hybrid DFT (HSE06) predicts that a defect pair of Zr incorporated on the Hf sublattice and Sc incorporated on the Hf sublattice (Zr_Hf–Sc_Hf) in monoclinic hafnium oxide in P2₁/c (charge 0, spin 1/2, about C1 symmetry, nucleus: Sc with 7 O at 2.06 to 2.33 Å, part of the defect, 2.19 Å from the atom with the most spin) (remark: not checked against measurements) has a quadrupole coupling eQVzz/h of ⁴⁵Sc of -12.6 MHz and a field-gradient asymmetry η of 0.06. hybrid DFT (HSE06) gives Sc incorporated on the Si sublattice (Sc_Si) in β-silicon nitride (charge 0, spin 1/2, about Cs symmetry, nucleus: Sc with 4 N at 1.97 to 2.06 Å, part of the defect, 2.06 Å from the atom with the most spin) (remark: not checked against measurements) a quadrupole coupling eQVzz/h of ⁴⁵Sc of 16.1 MHz and a field-gradient asymmetry η of 0.40. DD-PBE0 on HSE06 geometries predicts that a defect pair of vanadium incorporated on the Si sublattice and Sc incorporated on the Si sublattice in 4H-silicon carbide (4H polytype, charge +1, spin 1/2, on the quasi-cubic site of Si and the quasi-cubic site of Si, about C1 symmetry, nucleus: Sc with 5 C at 2.08 to 2.94 Å, part of the defect, 2.17 Å from the atom with the most spin) (remark: not checked against measurements) has a quadrupole coupling eQVzz/h of ⁴⁵Sc of -12.6 MHz. DD-PBE0 on HSE06 geometries gives a substitutional Sc dopant (Sc_C) in cubic diamond (carbon) (charge 0, spin 1/2, about Cs symmetry, nucleus: Sc with 12 C at 1.86 to 2.64 Å, part of the defect, 1.86 Å from the atom with the most spin) (remark: not checked against measurements) a quadrupole coupling eQVzz/h of ⁴⁵Sc of 13.9 MHz. DD-PBE0 on HSE06 geometries predicts that a defect pair of a vacancy on the N sublattice and Sc incorporated on the Ga sublattice (V_N–Sc_Ga) in wurtzite gallium nitride (charge -1, spin 1, about Cs symmetry, nucleus: Sc with 3 N at 2.11 to 2.13 Å, part of the defect and with the most spin) (remark: not checked against measurements; the ground state is unsure; the sign means little, as η is near 1) has a quadrupole coupling eQVzz/h of ⁴⁵Sc of -10.0 MHz.